Computed values

| formula | symmetry | case | functional | remark | result |
|---|---|---|---|---|---|
| YVO3 | Pnma | (100) surface, 8.4 Å film | HSE06 hybrid DFT | - | mean distance to the nearest neighbour 2.001 Å; distance between the film's outermost nuclei 7.355 Å; shortest distance between two atoms 1.857 Å |
| Ta3MoGa2C2 | P3m1 | - | HSE06 hybrid DFT | doubtful: it includes the strain energy of another functional's geometry | formation energy -0.52 eV/atom |
| rhombohedral MgLa2HfO6 | R-3 | (11-20) surface plane, slab thickness = 11.4 Å | HSE06 hybrid DFT | - | computed band gap 5.17 eV |
| tetragonal Ga4N2AsSb | P-4m2 | - | r2SCAN meta-GGA | doubtful | density of states within about 0.4 eV of the Fermi level 0.171 states/eV per atom |
| tetragonal La5CS4 | I4/m | (110) surface plane, slab thickness = 12.9 Å | MACE-MPA-0 (machine-learned potential) | - | surface energy 0.70 J/m2 |
| rhombohedral Hf2Ti2VN5 | R-3m | - | HSE06 hybrid DFT | - | density of states within about 0.4 eV of the Fermi level 0.347 states/eV per atom |
| trigonal ScAu2Zn2Ga | P-3m1 | (11-20) surface plane, slab thickness = 6.7 Å | r2SCAN meta-GGA | - | computed band gap 0.00 eV |
| hexagonal Ti5Ge3N | P6_3/mcm | - | SG4 | - | density of states within about 0.4 eV of the Fermi level 0.593 states/eV per atom |
| monoclinic TaNb3As4Se4 | C2 | - | PET-OMat-S (machine-learned potential) | - | volume 19.1 Å³/atom |
| monoclinic RbTiSe2 | C2/c | (001) surface plane, slab thickness = 11.0 Å | DFT-LDA | - | electron affinity 3.84 eV |
| In3Ga3AlSb7 | Cm | neutral H interstitial, 42-atom cell, from the pure elements | DFT-LDA | doubtful: it includes the strain energy of another functional's geometry | formation energy 0.76 eV |
| Th2NAsO | P2/m | - | HSE06 hybrid DFT | doubtful: it includes the strain energy of another functional's geometry | formation energy -2.43 eV/atom |